Calculated properties

We ran DFT-HSE06 on cubic AgIr (Pm-3m, #221) and found that its density of states within about 0.2 eV of the Fermi energy is 1.468 states/eV per atom and its average v_F is 4.012 10⁵ m/s. When tetragonal Ni₂W (I4/mmm, #139) (keeping the NbNi₂ lattice) is calculated with MS-PBEl, the density of states within about 0.2 eV of the Fermi energy is 0.566 states/eV per atom and the average v_F is 1.783 10⁵ m/s. We ran vdW-DF-C09 on monoclinic As₄ReRh₃ (Pm, #6) ((001) plane strained biaxially by +2%) and found that its density of states within about 0.2 eV of the Fermi energy is 0.574 states/eV per atom. When trigonal BaBiMoO₆ (P312, #149) is calculated with DFT-r2SCAN, the density of states within about 0.2 eV of the Fermi energy is 0.298 states/eV per atom. When orthorhombic CCr₂ (Pnnm, #58) is calculated with vdW-DF-cx, the density of states within about 0.2 eV of the Fermi energy is 0.884 states/eV per atom. When orthorhombic AlV₃ (Cmcm, #63) is calculated with MS-PBEl (remark: doubtful: the average over energy may be far from the value at the Fermi level itself, and can even change the other way), the density of states within about 0.2 eV of the Fermi energy is 0.676 states/eV per atom. We ran WC on cubic AuBiPb (F-43m, #216) and found that its density of states within about 0.2 eV of the Fermi energy is 0.403 states/eV per atom. We ran DFT-r2SCAN on monoclinic AuHf₄Ir₃ (Pm, #6) and found that its density of states within about 0.2 eV of the Fermi energy is 0.605 states/eV per atom. When tetragonal Co₄InPd₅ (P4/mmm, #123) is calculated with DFT-r2SCAN, the density of states within about 0.2 eV of the Fermi energy is 0.859 states/eV per atom, the spin polarisation in the vicinity of the Fermi level is -72.70 %, the modulus of rigidity (Hill average) is 61.20 GPa, the Hill-averaged Young's modulus is 163.5 GPa, the C11 is 241.1 GPa and the C12 is 105.3 GPa. When trigonal Cu₅Pt₂Rh (P3m1, #156) is calculated with r²SCAN-L, the density of states within about 0.2 eV of the Fermi energy is 0.603 states/eV per atom. We ran MS0 on orthorhombic BiGa₂Sr₂ (Cmmm, #65) ((001) in-plane biaxial strain of +3%, no out-of-plane cell relaxation) and found that its density of states within about 0.2 eV of the Fermi energy is 0.555 states/eV per atom. When RaN2 (C2/c) (+0.75% biaxial strain in the (010) plane) is calculated with TPSS, the density of states within about 0.2 eV of the Fermi energy is 0.581 states/eV per atom. We ran DFT-r2SCAN on tetragonal Cd₅Sn₃ (P4/mmm, #123) and found that its density of states within about 0.2 eV of the Fermi energy is 0.391 states/eV per atom. We ran rSCAN on RuSn2 (I4/mcm) and found that its density of states within about 0.2 eV of the Fermi energy is 0.602 states/eV per atom. When tetragonal MoNb₂Pt (P4/mmm, #123) is calculated with DFT-HSE06, the density of states within about 0.2 eV of the Fermi energy is 0.690 states/eV per atom and the average v_F is 4.731 10⁵ m/s. We ran r²SCAN-L on AlB4Sb3As2 (R3m) and found that its density of states within about 0.2 eV of the Fermi energy is 0.167 states/eV per atom.